DFT results

We ran HISS on a •Si≡C_3 centre near the polar-face 4H-SiC/SiO₂ interface (0.8 Å into the 4H-SiC from interface 1, the Si face, (0001), of 4H-SiC against SiO2, total charge 0, reaction: Si• + NH3 → Si-NH2 + H) (remark: one path at one site in one model; an end point may not be fully relaxed; more than one step, with one saddle converged; the path dips below its start; not checked against measurements) and found that its forward activation energy is 2.34 eV.

When inward diffusion of N at the Al-terminated θ-CuAl2(001) surface (1.4 N atoms/nm², from its most stable site up to 2.15 Å deep to that 2.15 to 5 Å deep) is calculated with r2SCAN+rVV10 + harmonic transition-state theory on rescaled rev-vdW-DF2 geometries and vibrations (remark: not checked against measurements), the decadic logarithm of the 200 °C rate coefficient in s⁻¹ is 4.4, the decadic logarithm of the 300 °C rate coefficient in s⁻¹ is 6.0 and the decadic logarithm of the 400 °C rate coefficient in s⁻¹ is 7.0.

We ran PW6B95-D3(BJ)//ωB97X-D3(BJ) on the reaction of TiBr₄ with HCOOH to form Ti(HCOO)Br₃ and HBr in the gas phase (remark: the same calculation in ωB97M-V missed its lab check on transition metals' reaction enthalpies) and found that its H(products) − H(reactants) at 298 K is 25.8 kJ/mol.

When Pd₂Al₃ (P3̄m1) (D513 structure) is calculated with DFT (r2SCAN), the Bader charge of Al (on the site beside 5 Pd and 6 Al) is 1.74 e, the Bader charge of Pd (on the site beside 8 Al and 3 Pd) is -2.62 e and the Bader charge of Al (on the site beside 6 Pd and 6 Al) is 1.77 e.

When an In atom (bonded to 5 O; 3.46 Å from the defect) at an O vacancy holding one H (charge +1; as H on metal; the missing O was bonded to 2 In and 1 Ga; nearest metals Ga at 1.8 Å, In at 2.3 Å, In at 2.7 Å, Zn at 3.2 Å and In at 3.5 Å) in a-InGaZnO₄ (low density, 4.75 g/cc) is calculated with HSE06 on r2SCAN geometries (remark: such values missed their lab check, which had only other elements; a learned potential made the glass), the nuclear quadrupole interaction constant C_Q(¹¹⁵In) is -135 MHz.

We ran DFT-LDA on a rutile TiO₂ supercell (8 formula units) with 1 Al substituting for Ti and 1 F for O (lowest-energy configuration found, (110) film coherently strained to RuO₂, space group Cm, ideal rutile axes with a ≤ b, single domain at 0 K and constant strain) (remark: the same calculation in r2SCAN+rVV10 missed its lab check; the cell is polar, so this may be a frozen ferroelectric's response; undoped rutile TiO2 comes out much too soft) and found that its lowest principal value of the static dielectric constant κ is 77.8, its intermediate principal static dielectric constant is 107 and its largest principal component of the total (electronic + ionic) static dielectric tensor is 195.

When the reaction NH3(g) → NH2* + H* (dissociative adsorption; NH2 goes to the In atom and H to the N atom) at two bonded surface atoms (bare In and bare N) on clean InN(101̄0) surface (slab model with a 1.61 nm² lateral cell) is calculated with RPBE//r2SCAN+rVV10 (remark: r2SCAN+rVV10 missed its lab check on barriers), the forward reaction barrier from the adsorbed state is 0.73 eV, the E_TS relative to separated reactants is -0.16 eV and the barrier for the reverse reaction is 1.51 eV.

When the transition state for the insertion reaction SiHCl₃ + SiF₂ → SiHCl₂SiClF₂ in the gas phase (on the S = 0 spin surface) is calculated with ωB97X-D3(BJ), the r(Si–Cl) for the bond being broken is 2.19 Å, the Si–Cl Mayer BO (bond being broken) is 0.83, the length of the forming Si–Si bond is 2.53 Å, the Mayer bond order of the forming Si-Si bond is 0.60, the r_Si–Cl (forming bond) is 2.47 Å and the Mayer bond index for the forming Si-Cl bond is 0.48.

We ran RPBE//rev-vdW-DF2 on BO adsorbed on Si-terminated MnP-type RhSi(011) (axes b < a < c) (remark: the same calculation in rev-vdW-DF2 missed its lab check) and found that its formation energy referenced to gas-phase BH₃, H₂O and H₂ is -1.60 eV.

We ran r2SCAN+rVV10 on the reaction OH* + aniline → NHPh* + H2O on OH-covered wurtzite CoO(0001) (5.7 bridging OH/nm²) as a model for the native oxide on Co (1.40 nm² of surface per supercell) and found that its Co–N bond length of the newly formed bond in the product is 2.06 Å.

When the reaction Zr(Cp)* → Zr(cyclo[CCHCHCHCH])* + H* on Si-terminated ZrSi2(021) (axes c < a < b) is calculated with harmonic transition-state theory on rev-vdW-DF2 (remark: this method missed its lab check on barriers), the log10(k_1/s⁻¹), forward step, T = 200 °C is -5.3, the log10(k_1/s⁻¹), forward step, T = 300 °C is -2.3, the log10(k_1/s⁻¹), forward step, T = 400 °C is -0.1 and the log10 k_b (s⁻¹ per site, unit coverages) at 300 °C is 0.4.

When an O atom (neighbours Ga at 1.85 Å (which has 4 O), Zn at 1.95 Å (4 O), In at 2.09 Å (4 O); 3.35 Å from the defect) at an O vacancy (charge 0; the missing O was bonded to 1 In, 2 Ga and 1 Zn; nearest metals Ga at 1.6 Å, In at 1.6 Å, Zn at 1.9 Å, Ga at 3.2 Å and Ga at 3.2 Å) in amorphous InGaZnO_x (In/Ga/Zn molar ratio 1/2/1) is calculated with LAK ΔSCF on r2SCAN geometries (remark: not checked against measurements; a learned potential made the glass; includes a lasting rearrangement of the glass), the ΔBE(O 1s) relative to the O mean in the defect-free film is -0.57 eV.

When TiP-type HfP is calculated with optB88-vdW//rev-vdW-DF2 (remark: not checked against measurements), the harmonic Gibbs free energy of formation at 200 °C from solid Hf and black phosphorus is -1.300 eV per atom, the harmonic Gibbs free energy of formation at 300 °C from solid Hf and black phosphorus is -1.295 eV per atom and the harmonic Gibbs free energy of formation at 400 °C from solid Hf and black phosphorus is -1.289 eV per atom.

When the Br-loss channel forming MnBr₂⁻ in DEA to gaseous MnBr₃ is calculated with ωB97M-V//ωB97X-D3(BJ) (remark: not checked against measurements), the 0 K thermochemical limit for the reaction is -0.72 eV.

When gaseous B(NH3) (name: ammineboron) is calculated with binary-encounter-Bethe (BEB) theory on Hartree-Fock orbitals with an ωB97M-V threshold (remark: not checked against measurements), the maximum total electron-impact ionization cross section is 6.42 Å² and the electron energy at the peak of the ionisation cross section is 57 eV.

We ran DFT (r2SCAN) on P substituting for Al at the metastable form of the coincidence interface of IrAl(110) with O-terminated α-quartz SiO2(0001) (most stable site, one solute atom per 1.27 nm², matched at 10:6 surface cells, rotated by 0°, SiO2 strained by 1.4% and -0.6%) (remark: an idealized interface, with no sites tried inside the SiO2; the partner has distorted; the clean interface may be only metastable; the host has moments that may be an artifact) and found that its nearest Ir neighbor distance of the P solute is 2.37 Å, its nearest Al neighbor distance of the P solute is 2.96 Å, its Bader charge on the P solute atom is 0.06 e and its V_Voronoi of the P solute is 15.7 Å³.